## In3Ga3PAs5 [Cm], Si substituting for Ga (site 2 of 3), 1 in 9
r2SCAN+SOC results
theoretical maximum bandgap in the neighbourhood of the Fermi energy: 0.311 eV
theoretical HOMO-LUMO energy gap ΔE_HL: 0.000 eV

## Ti6AlAs2 [P31m, no. 157], neutral Al antisite on the As site (Al_As), 27-atom supercell, referenced to the pure elements
DFT (r2SCAN) results
formation energy E_f: 2.49 eV

## Cu2BSe3 [Cmc21]
DFT (PBEsol) results
volume per atom: 17.7 Å3/atom

## Y9Al3S2O [P-3m1]
hybrid DFT (HSE06) results
theoretical energy band gap: 0.00 eV

## AuCoS2 [P2/c, no. 13], neutral Au antisite on the S site (Au_S), 32-atom supercell, referenced to the pure elements
SCAN+rVV10 results
remark: doubtful: it includes the strain energy of another functional's geometry
formation energy E_f: 2.35 eV

## Ge4Si3 [Cm], neutral Si vacancy (site 4 of 6), 42-atom cell, Ge-rich
r2SCAN-L results
remark: doubtful: it includes the strain energy of another functional's geometry
formation energy E_f: 2.87 eV

## 3R-tantalum diselenide, Bi substitutional on Ta (Bi_Ta), Bi doping level: 6.25%
r2SCAN+D3(BJ) results
near-Fermi-level density of states (DOS, window half-width ≈ 0.4 eV): 0.475 states/eV per atom

## (001)-oriented Pt8Ge surface [I4/mmm, no. 139], slab thickness = 4.0 Å
DFT (r2SCAN) results
theoretical energy band gap: 0.00 eV

## Cd3S2Se [Immm, no. 71], neutral interstitial O atom (O_i), 30 atoms/cell
sX-LDA results
theoretical maximum bandgap in the neighbourhood of the Fermi energy: 1.137 eV
theoretical HOMO-LUMO energy gap ΔE_HL: 1.137 eV

## SrCaLaFe3O9 [P3m1, no. 156]
DFT (r2SCAN) results
volume per atom: 11.2 Å3/atom

## Zr3Ti3NbN7 [R3m, no. 160]
DFT (r2SCAN) results
heat of formation: -1.79 eV/atom

## osmium disilicide (OsSi2) [Cmce, no. 64], Rh substitutional on Os (Rh_Os) (site 2 of 2), substitution level 1/8
DFT (PBEsol) results
energy of substitution: 0.42 eV

## NaCuZrTe3 [Pnma, no. 62]
hybrid DFT (HSE06) results
theoretical maximum bandgap in the neighbourhood of the Fermi energy: 0.608 eV
theoretical HOMO-LUMO energy gap ΔE_HL: 0.608 eV

## (100)-oriented Ir2Ni8Zn surface [C2/m, no. 12], slab thickness = 12.2 Å
HISS results
WF: 4.76 eV

## (110)-oriented RhCo2Ni2Al5 surface [P4/mmm, no. 123], slab thickness = 4.0 Å
PBEsol+SOC results
remark: doubtful
total magnetic moment per atom: 0.15 μ_B/atom

## Ca5VO6 [C2/m], neutral O vacancy (site 2 of 2), 36-atom cell
HISS results
remark: not the ground state
theoretical maximum bandgap in the neighbourhood of the Fermi energy: 2.018 eV
theoretical HOMO-LUMO energy gap ΔE_HL: 2.018 eV
total spin moment m_s of the cell: 9 μ_B
largest local spin magnetic moment μ_spin: 2.550 μ_B

## (001)-oriented Nb5Ru6Pt surface [Immm, no. 71], slab thickness = 19.0 Å
HISS results
remark: doubtful: it includes the strain energy of another functional's geometry
specific surface energy: 3.02 J m-2

## InCdBr3 [Pnma], S substituting for Br (2-fold site), 1 in 24
r2SCAN+rVV10 results
total spin moment m_s of the cell: 1 μ_B
largest local spin magnetic moment μ_spin: 0.253 μ_B

## Sc3Au2CuZn3 [P-62m, no. 189]
DFT (LDA) results
theoretical energy band gap: 0.00 eV

## KBa4Bi3O [Fmmm, no. 69], Y substitutional on Ba (Y_Ba), substitution level 1/16
MACE-MPA-0 (machine-learned potential) results
energy of substitution: 0.29 eV

## (101)-oriented VWSn surface [I4/mmm, no. 139], slab thickness = 12.5 Å
hybrid DFT (HSE06) results
WF: 3.84 eV

## Mg2Hf2Pt3 [Cm]
DFT (r2SCAN) results
theoretical energy band gap: 0.00 eV

## (001)-oriented BaAgF5 surface [P-1, no. 2], slab thickness = 7.6 Å
AM05 results
theoretical direct band gap: 1.418 eV

## (010)-oriented CeCoC2 surface [Cc, no. 9], slab thickness = 13.0 Å
SevenNet-0 (machine-learned potential) results
specific surface energy: 1.28 J m-2

## TiNbMoAl [P4mm, no. 99], Hg substitutional on Al (Hg_Al), substitution level 1/8
TM results
remark: doubtful: it includes the strain energy of another functional's geometry
energy of substitution: 0.96 eV

## Al6P5Sb [C2], Ge substituting for Sb, 1 in 4
DFT (r2SCAN) results
lattice parameter a: 12.46 Å
b: 5.609 Å
lattice constant c: 7.814 Å
⟨d⟩ from the doped site to its 4 NNs: 2.426 Å
volumetric strain based on volume per atom: -0.898 %

## Bi3SbSe3 [P2_1/m, no. 11], As substitutional on Bi (As_Bi) (next to 1 Sb and 5 Se), substitution level 1/12
vdW-DF2 results
remark: doubtful: it includes the strain energy of another functional's geometry
energy of substitution: 0.45 eV

## InAlTe3 [Cc, no. 9], Zn substitutional on Al (Zn_Al), substitution level 1/6
hybrid DFT (HSE06) results
theoretical maximum bandgap in the neighbourhood of the Fermi energy: 1.439 eV
theoretical HOMO-LUMO energy gap ΔE_HL: 0.000 eV

## (010)-oriented Ta3O7F surface [Cmmm, no. 65], slab thickness = 10.7 Å
DFT (r2SCAN) results
conduction band minimum below the vacuum level: 3.02 eV

## (11-20)-oriented CsPtF6 surface [R-3m, no. 166], slab thickness = 12.0 Å
HSEsol+SOC results
remark: doubtful: it includes the strain energy of another functional's geometry
specific surface energy: 0.07 J m-2

## wurtzite zinc(II) selenide, Ta substitutional on Zn (Ta_Zn), Ta doping level: 12.5%
DFT (r2SCAN) results
total spin moment m_s of the cell: 2.969 μ_B
largest local spin magnetic moment μ_spin: 1.535 μ_B

## Pt8Ni [I4/mmm, no. 139]
DFT (PBEsol) results
heat of formation: -0.02 eV/atom